Simulation summary

1. Mg1 Se2 Zn1 (P-4m2, #115), point defect Cr_i, alloy with an ordered atomic arrangement: HSE06 distance between Cr and its nearest neighbor Se in the +2 charge state 2.64 Å, distance between Cr and its nearest neighbor Se in the +1 charge state 2.54 Å